With r2SCAN+rVV10 with HSE06 band edges, we obtain for the LuNbO4 (22-1)/SnSe (100) (Pnma) heterojunction a valence band lineup (film measured from the substrate) of -3.47 eV and a conduction band lineup (film measured from the substrate) of 0.75 eV.